Calculated properties

At the PBE level, a neutral antimony-site vacancy (V<sub>Sb</sub>) in In<sub>2</sub>GaAs<sub>2</sub>Sb (space group P-3m1) ((0001) biaxial strain ε = -0.8% (indexed on the ordered crystal's axes), 24 atoms per cell, elemental reference states) shows a defect formation enthalpy ΔH<sub>f</sub> of 0.02 eV.